Simulation summary

compound  symmetry  case  theory  average volume per atom [Å³/atom]
CdZn2Te3  P3m1  at 1.5 GPa  SCAN+rVV10  29
monoclinic InMgSc2  No. 12  -  hybrid DFT (HSE06)  23
rhombohedral IrMo3Zr2  No. 166  -  HISS  17
triclinic Br4GaHg  No. 2  -  optB88-vdW  32